Computed values

the product complex (PC) for the ligand exchange MoF₅(g) + Al(CH₃)₂Cl(g) → MoClF₄(g) + Al(CH₃)₂F(g) (doublet) was studied in r²SCAN-D4//ωB97X-D3(BJ) (ωB97X-V for some structures) (remark: not checked against measurements), where its enthalpy at 298 K relative to the separated reactants equals -176.8 kJ/mol.
the reactant complex of the gas-phase reaction Ru(C2H5)Cp(CO) + Si(OH)(NH2)3 → RuH(OSi(NH2)3)(C2H5)Cp(CO) (singlet; second reactant: a molecular model of a silanol on nitride; surface modeled: silicon nitride) was studied in ωB97M-V//ωB97X-D3(BJ) (remark: not checked against measurements), where its enthalpy at 298 K relative to the separated reactants equals -57.7 kJ/mol.
an intermediate in the addition reaction MoO₂Cl₂ + HCHO → Mo(HCOO)(OH)Cl₂ in the gas phase (singlet, whose only reacting bonds are the old H-C and the new C-O) was studied in ωB97M-V//ωB97X-D3(BJ) (remark: not checked against measurements), where its enthalpy at 298 K relative to the separated reactants equals 10.7 kJ/mol.
the reactant complex of the gas-phase reaction MoH2Cp2 + Si(OH)(NH2)3 → MoH2(OSi(NH2)3)Cp + CpH (singlet; second reactant: a molecular model of a silanol on nitride; surface modeled: silicon nitride) was studied in PW6B95-D3(BJ)//ωB97X-D3(BJ) (remark: not checked against measurements), where its enthalpy at 298 K relative to the separated reactants equals -35.7 kJ/mol.
Within ωB97M-V//ωB97X-D3(BJ), the reactant complex of the gas-phase reaction HfCp2Cl2 + Si(OH)3(Si(OH)3) → Hf(Si(OH)3)Cp2Cl + SiCl(OH)3 (singlet; second reactant: a molecular model of an oxygen vacancy, which is an Si-Si bond; surface modeled: silica) (remark: not checked against measurements) is found to have an enthalpy at 298 K relative to the separated reactants of -46.3 kJ/mol.
Within ωB97M-V//ωB97X-D3(BJ), the reactant complex of the gas-phase reaction Ru(EtCp)(dmpd) + Si(OH)4 → Ru(OSi(OH)3)(dmpd) + EtCpH (singlet; second reactant: a molecular model of a silanol, in a model with no Si-H; surface modeled: silica; EtCpH: 1-ethylcyclopentadiene, dmpd: 2,4-dimethylpentadienyl) (remark: not checked against measurements) is found to have an enthalpy at 298 K relative to the separated reactants of -39.3 kJ/mol.
the reactant complex of the gas-phase reaction MoO2Br2 + SiH(OSiH3)3 → MoO2(Si(OSiH3)3)Br + HBr (singlet; second reactant: a molecular model of a hydride; surface modeled: silica) was studied in r²SCAN-D4//ωB97X-D3(BJ) (remark: not checked against measurements), where its enthalpy at 298 K relative to the separated reactants equals -24.2 kJ/mol.
Within r²SCAN-D4//ωB97X-D3(BJ), the reactant complex of the gas-phase reaction HfCpCl3 + Si(NH2)4 → Hf(NHSi(NH2)3)CpCl2 + HCl (singlet; second reactant: a molecular model of an amino group; surface modeled: silicon nitride) (remark: not checked against measurements) is found to have an enthalpy at 298 K relative to the separated reactants of -115.8 kJ/mol.
Within ωB97M-V//ωB97X-D3(BJ), the reactant complex of the gas-phase abstraction Ru(cymene)(tmm) + OH → Ru(cyclo[C(CH(CH3)2)CHCHC(CH2)CHCH])(tmm) + H2O (doublet; cymene: p-cymene, tmm: trimethylenemethane) (remark: not checked against measurements) is found to have an enthalpy at 298 K relative to the separated reactants of -142.6 kJ/mol.
Within PBE0-D3(BJ)//ωB97X-D3(BJ), an intermediate of the gas-phase insertion ScCl3 + SiF2 → Sc(SiClF2)Cl2 (singlet, with both the old and the new bonds) (remark: not checked against measurements) is found to have an enthalpy at 298 K relative to the separated reactants of -98.3 kJ/mol.
an intermediate of the gas-phase ligand exchange Ir(acac)(CO)2 + Al(CH3)2Cl → IrCl(CO)2 + Al(acac)(CH3)2 (singlet, with both the old and the new bonds; acac: acetylacetonate) was studied in r²SCAN-D4//ωB97X-D3(BJ) (remark: not checked against measurements), where its enthalpy at 298 K relative to the separated reactants equals -78.9 kJ/mol.
Within PBE0-D3(BJ)//ωB97X-D3(BJ), an intermediate of the gas-phase oxidative addition CuI + H2 → CuH2I (singlet, with both the old and the new bonds) (remark: not checked against measurements) is found to have an enthalpy at 298 K relative to the separated reactants of -58.3 kJ/mol.